Calculated properties

crystal  case  theory  remark  result
the (101) surface of tetragonal (P42/nmc) ZrO2  indexed on the primitive cell, with water at a chemical potential of -1.0 eV from a free molecule's energy at 0 K, lowest termination found  r2SCAN+rVV10  not checked against measurements  water coverage 6.6 H2O per nm²
elementary step *SiCl2N(C(CH3)(NCH(CH3)2))(CH(CH3)2) → *iPr-amd + *SiCl2 on CoSi2(110) (Co/Si-terminated)  iPr-amd: N,N'-diisopropylacetamidinate  optB88-vdW//rev-vdW-DF2  the same calculation in rev-vdW-DF2 missed its lab check  activation barrier from the adsorbed reactant 0.31 eV
fluorinated monoclinic HfO2(-111) at a coverage of 18.3 F nm⁻²  one impact of a neutral 50 eV Ar atom, incidence ⊥ surface, F 1.14 Å off the incident axis at height 1.0 Å, Hf 1.30 Å off it at depth 0.5 Å, slab T = 0 K, depth from the top host atom (+ below, − above)  r2SCAN molecular dynamics  one trajectory, not a mean  distance from the projectile to its nearest atom (at 27.4 fs) 1.83 Å; distance from the projectile to its nearest atom (at 28.3 fs) 1.83 Å; distance from the projectile to its nearest atom (at 45.5 fs) 1.68 Å; distance from the projectile to its nearest atom (at 114.2 fs) 2.39 Å; distance from the projectile to its nearest atom (at 239.1 fs) 2.38 Å; distance from the projectile to its nearest atom (at 323.1 fs) 2.39 Å
gas-phase reaction GaH2(SiH3) → GaH(SiH3) + H  -  PBE0-D3(BJ)  not checked against measurements  bond dissociation enthalpy at 298 K 313.6 kJ/mol; reaction entropy at 298 K and 1 bar 111 J/(mol K)